First-principles data

* nickel monoaluminide (Pm3̄m), vacancy-mediated migration of K, replacing aluminum, with an aluminum-site vacancy as its partner: optB86b-vdW on r2SCAN geometries (remark: not checked against measurements; activation energies built on it missed their lab check) migration barrier (in all three dimensions) 2.32 eV, top of the highest hop in which the guest moves (above the lowest guest-vacancy pair) 2.32 eV
* m-hafnium(IV) oxide, Ba at the Hf position paired with S at the O position (BaHf–SO), minimum-energy configuration at every charge state: hybrid DFT (HSE06) (remark: its two charges lie on unlike sites or axes; not checked against measurements) transition level above valence band (+2/0) 2.32 eV, pressure coefficient of the transition level's height above the valence band (+2/0) -1 meV/GPa, pressure coefficient of the transition level's depth below the conduction band (+2/0) 1 meV/GPa
* monoclinic ZrO2 (P21/c), Cl on O's site next to Nb on Zr's site, charge -1, spin 1/2, on the O site with 3 Zr at a mean 2.09 Å, about C1 symmetry, nucleus: Zr with 7 O at 2.06 to 2.30 Å, 3.4 Å from the atom with the most spin: r2SCAN on HSE06 geometries (remark: hardly checked against measurements for such a metal; the isotropic part is numerically unsure by about 3 MHz; the isotropic part lacks core polarization; in a test radical the isotropic part was over 25% off the all-electron value) isotropic ⁹¹Zr hyperfine coupling a -4.83 MHz
* elemental silicon, substitutional Sb paired with a F interstitial (Sb_{Si}–Fᵢ), overall spin moment 0 μB when the defect charge is +2, 1 μB when it is +1: hybrid DFT (HSE06) (remark: one charge is never the lowest (negative U); the pair isn't bound at some charges) transition level above valence band (+2/+1) 0.78 eV, transition level below conduction band (+2/+1) 0.36 eV